Simulation summary

Cr6Fe6B [Fd-3m] by PBE → enthalpy of formation 0.1 eV atom⁻¹